DFT results

formula; system; theory; remark; result
nitrogen vacancy (V_N) in the vicinity of the Si₃N₄/GaN(11̄00) interface; within a-Si₃N₄, 1.3 Å beyond interface 2, first shell of 3 Si; HISS; "one site in one model; one charge is only metastable; not converged with the cell's size; the same calculation in HSE06 missed its lab check"; "transition level above valence band of GaN (+1/0) 4.64 eV; transition level above valence band of GaN (+1/-1) 4.33 eV"
Si on Ga's site with added H near the interface of Al2SiO5 on GaN(0001); 3.5 Å deep in GaN, interface 1, Ga-face (0001) GaN/Al₂SiO₅; TASK; "one site in one model; one charge is only metastable; the passivant doesn't stay bonded at the defect; the same calculation in HSE06 missed its lab check"; transition level above valence band of GaN (+2/+1) 3.21 eV